DFT results

compound, system, theory, remark, vertical level above valence band of GaAs (charge 0 to -1) [eV], relaxation energy after the vertical transition (charge 0 to -1) [eV], vertical level above valence band of GaAs (charge -1 to 0) [eV], relaxation energy after the vertical transition (charge -1 to 0) [eV], mass-weighted displacement ΔQ between the charge states (0/-1) [amu^½ Å]
O vacancy close to the GaAs(110)/HfO2 interface, "0.8 Å into the amorphous HfO2 from interface 1, the upper (110) face of GaAs against HfO2, at a site bonded to 1 Ga + 2 Hf", DFT-HSE06, one site in one model; a metastable level; the glass itself may hold the carrier; not converged with the cell's size; this method missed its lab check; includes rebonding, 1.66, 0.50, 0.16, 0.99, 26.7